We ran r2SCAN+rVV10 on a free-standing (110) film of 6 cation layers cut from tetragonal (P42/nmc) HfO2 (indexed on a 3.6 × 3.6 × 5.2 Å cell, in-plane lattice relaxed, with areas as cut, bare, held to its symmetry) (remark: not checked against measurements; keeps its phase only while its symmetry is held) and found that its mean nearest-neighbor cation–anion distance in cation layer 1 from the surface (two-face average) is 2.059 angstrom, its mean nearest-neighbor cation–anion distance in cation layer 2 from the surface (two-face average) is 2.133 angstrom and its mean nearest-neighbor cation–anion distance in cation layer 3 from the surface (two-face average) is 2.143 angstrom. We ran r2SCAN+rVV10 on a free-standing (-111) film of 5 cation layers cut from monoclinic (P21/c) Hf0.5Zr0.5O2 (Hf and Zr in alternate planes, with 3 NH3 taken up on each face per 44 Å² cell) (remark: not checked against measurements; sensitive to the arrangement of H) and found that its avg. bond length (cation layer no. 1 from the higher-vacuum-level surface) is 2.149 angstrom, its avg. bond length (cation layer no. 2 from the higher-vacuum-level surface) is 2.133 angstrom, its avg. bond length (cation layer no. 3 from the higher-vacuum-level surface) is 2.133 angstrom, its avg. bond length (cation layer no. 4 from the higher-vacuum-level surface) is 2.133 angstrom and its avg. bond length (cation layer no. 5 from the higher-vacuum-level surface) is 2.148 angstrom. We ran r2SCAN+rVV10 on an isolated slab with 8 metal-atom layers built from bulk ferroelectric Pca21 ZrO2 in the (011) orientation (polar axis c, with 1 × (OH⁻ added on the positive face and H⁺ added on the negative face) per 38 Å² cell) (remark: not checked against measurements) and found that its average bond length in cation layer 1 from the positive polar surface is 2.092 angstrom, its average bond length in cation layer 2 from the positive polar surface is 2.143 angstrom, its average bond length in cation layer 3 from the positive polar surface is 2.152 angstrom, its average bond length in cation layer 4 from the positive polar surface is 2.149 angstrom, its average bond length in cation layer 5 from the positive polar surface is 2.147 angstrom and its average bond length in cation layer 6 from the positive polar surface is 2.146 angstrom.